Simulation summary

orthorhombic InSc₂YN₄ (#25), biaxially strained by +2.4% in the (001) plane
functional: GW (G0W0@PBE)
calculated lowest direct band-gap energy E_dir: 1.401 eV

cubic MnCu₃KS₄ (#215), biaxially strained by +0.75% in the (001) plane
functional: DFT-PBEsol
magnetic moment per atom: 0.3 μB per atom